First-principles data

HSE gives LaNi4Zn2 [I4/mmm] a density of states within about 0.4 eV of the Fermi level of 0.421 states/eV per atom.
r²SCAN gives Co substituting for Fe (Co(Fe)) in Al5 Fe1 Hf1 [P4/mmm] (site fraction 1/4) a density of states within about 0.4 eV of the Fermi level of 0.352 states/eV per atom.
HLE17 gives V3GaN [Cmcm] a density of states within about 0.4 eV of the Fermi level of 0.831 states/eV per atom.
BLYP gives Ga substituting for Ni (Ga(Ni)) (next to 8 Al, 5 Ni and 1 Ru) in Al6 Co2 Ni3 Ru1 [Pmm2] (site fraction 1/6) a density of states within about 0.4 eV of the Fermi level of 0.431 states/eV per atom, a spin polarisation near the Fermi level of -2.71 %, a net spin moment of the cell of 1.539 μB and a largest spin moment on one atom of 0.489 μB.